{"formula": "cubic GaPtSi", "sg": "F-43m", "case": "copper substitutional on silicon, 1 out of 8", "xc": "SevenNet-l3i5 (machine-learned potential)", "substitution energy [eV]": 0.22}